HISS gives a dangling-bond center on nitrogen bonded to two silicon atoms in the interfacial region of SiO2 on Si3N4 (within non-crystalline Si3N4, 4.4 Å from interface no. 1) (remark: one site in one model; the same calculation in HSE06 missed its lab check) a (0/-1) charge transition level above the a-Si3N4 VBM of 1.84 eV.